DFT results

According to scalar-relativistic r²SCAN, a single gas-phase pair of neutral Mo and La atoms (energetically most favorable electronic state identified) has a highest occupied orbital energy (1.4 Å apart) of -4.12 eV, a highest occupied orbital energy (1.5 Å apart) of -3.42 eV, a highest occupied orbital energy (1.6 Å apart) of -2.93 eV, a highest occupied orbital energy (1.8 Å apart) of -2.36 eV, a highest occupied orbital energy (2 Å apart) of -3.10 eV and a highest occupied orbital energy (2.2 Å apart) of -3.33 eV. At the DD-PBE0 on HSE06 geometries level, the vacancy–magnesium complex (V_Zn–Mg_Zn) in zincite (ZnO) (charge +1, spin 3/2, about Cs symmetry, nucleus: Zn with 4 O at 1.94 to 2.00 Å, 2.0 Å from the atom with the most spin, mean of 2 alike, the lower in isotropic coupling's size of 2 such) shows a quadrupole coupling eQVzz/h of ⁶⁷Zn of 16.6 MHz and a net spin on the atom (in its Voronoi cell) of 0.006 electrons. According to r²SCAN + T-matrix and Boltzmann transport, Sn on As's site in zinc-blende GaAs (F-43m) (charge -1, no free-carrier scattering) (remark: this method missed its lab check on dopants that give free carriers; the defect's scattering is probably a little low) has a lattice thermal conductivity at 300 K (1e17 defects/cm³) of 42.5 W/(m K), a lattice thermal conductivity at 300 K (1e18 defects/cm³) of 42.3 W/(m K), a lattice thermal conductivity at 300 K (1e19 defects/cm³) of 40.5 W/(m K), a lattice thermal conductivity at 300 K (1e20 defects/cm³) of 31.3 W/(m K) and a lattice thermal conductivity at 300 K (1e21 defects/cm³) of 16.8 W/(m K). According to r²SCAN+rVV10, the reaction HfCl4 → HfCl3* + Cl* at a full inhibitor layer of (dimethylamino)trimethylsilane (bound by SiMe3(NMe2) → SiC3H9* + C2H6N*; 1.3 per nm²) on bare C54-TiSi2(001) (1.57 nm² cell) (remark: the inhibitors move aside, over an unknown barrier; the slab has a lower form) has a reacting Hf-Cl distance at the transition state of 3.33 Å, a reacting Hf-Ti distance at the transition state of 3.19 Å and a reacting Cl-Ti distance at the transition state of 2.44 Å.